{"formula": "Cr2Pd9Zn", "sg": "P4/mmm", "case": "Mo substituting for Cr, 1 in 8", "xc": "PET-OMat-S (machine-learned potential)", "remark": "not the ground state", "ΔE_sub [eV]": -0.24}
{"formula": "Hf2RuZn", "sg": "P4/mmm", "case": "(110) surface plane, slab thickness = 13.6 Å", "xc": "PBEsol", "WF [eV]": 4.30}